Simulation summary

α-cristobalite SiO<sub>2</sub>(101) with a single-silanol density of 4.9 × 10^14 cm⁻², etch step (*O)2(*S)SiF + HF(g) + NH3(g) → (*O)(*S)SiF2 + *OH + NH3(g) (HF breaking the Si-O back bond, with NH3 as the proton's relay; S in place of one of the site's O neighbours), 1.63 nm² cell
functional: r²SCAN+rVV10
remark: not checked against measurements; a better way to the gas may need less; the product is barely a minimum
desorption energy of the product molecule: 0.56 eV